Task: estimate the r²SCAN+U result for Mn2VO3(PO4) (space group #8).
Answer: B_0 93 GPa

Q: What does DFT (r2SCAN) give for PdCrO4 (space group #65)?
A: The largest local moment is 1.56 Bohr magnetons, the volume magnetization μ_0M is 0.00 T and the min(E_non-FM) − E_FM is -22 meV per magnetic atom.